DFT results

PBE+D3(BJ) gives ordered GaSe₀.₆₂₅S₀.₃₇₅ (P3m1) a conduction-band effective mass of 0.17 m_e.
SevenNet-l3i5 (machine-learned potential) gives Sn₂CO (R3̄m) a formation energy per atom of 0.3 eV atom⁻¹.
PBEsol predicts that ordered MgS₀.₅Te₀.₂₅Se₀.₂₅ (P4̄m2) has a conduction-band effective mass of 0.25 m_e.
PBEsol gives ordered Cd₀.₅Zn₀.₅F₂ (Cmmm) ([100] axis strained by -3%, remaining dimensions unchanged) a calculated bandgap energy of 2.8 eV.
EAM (force field) predicts that FePt2Ni5 (P4/mmm) has a Voigt–Reuss–Hill shear modulus of 63.93 GPa, a modulus of elasticity (Hill average) of 173.5 GPa, a stiffness matrix element C11 of 316.8 GPa, a stiffness matrix element C12 of 113.5 GPa, a stiffness matrix element C13 of 179.6 GPa and a stiffness matrix element C33 of 241.9 GPa.
PBE predicts that MnLiAsO₄ (I4̄) (+1.6% [001] uniaxial strain) has a conduction-band effective mass of 0.45 m_e.
PET-OMat-S (machine-learned potential) gives InCuAgPt (Pmmm) (remark: without LO-TO splitting) a highest Γ-point phonon frequency of 177 cm^-1.
LDA predicts that RuFeAl2 (P4/mmm) (remark: doubtful) has a net magnetization of 0.2 μ_B/atom.
LDA predicts that Si5C4Ge (R3m) (at 5 GPa) has a mean atomic volume of 12 Å3/atom.
PBE predicts that Ti3Cr2Mn7 (P-3m1) has a mean atomic volume of 13 Å3/atom.
PBE predicts that IrCoCu2Al4 (Cmm2) (+1.5% uniaxial strain along [010]) has a near-Fermi-level density of states (DOS, window half-width ≈ 0.2 eV) of 0.091 states/eV per atom, an energy relative to the unstrained structure of 2.365 meV/atom and a uniaxial stress (tension positive) of 3.834 GPa.
PET-MAD-S 1.6 (machine-learned potential) predicts that ZnSnBi2 (R3m) has a stiffness matrix element C44 of 13.62 GPa, a VRH Poisson's ratio of 0.298, a longitudinal sound velocity v_l (polycrystalline) of 2.863 km/s, a transverse elastic wave velocity in the polycrystal of 1.535 km/s and a Debye characteristic temperature from elastic data of 156.6 K.
PBE gives CuBa₂S₃ (P6̄) a near-Fermi-level density of states (DOS, window half-width ≈ 0.2 eV) of 0.668 states/eV per atom, a spin polarisation of the electronic states near the Fermi level of -40.25 % and a largest single-site spin moment (m_max) of 0.327 μB.
LAK predicts that TiSiC₂ (P6₃mc) (+3% [0001] uniaxial strain) has a mean atomic volume of 12 Å3/atom.
PBE predicts that NaBr (Fm3̄m) (lattice parameters set to AgBr values) has a calculated bandgap energy of 4.5 eV. Measurements on unstrained NaBr (Fm-3m) find a band gap of 7.7 eV (single crystal).
PBE+D3(BJ) predicts that AgAu5AlSn (R3m) (on the lattice of AgCu5AlSn) has a near-Fermi-level density of states (DOS, window half-width ≈ 0.2 eV) of 0.237 states/eV per atom.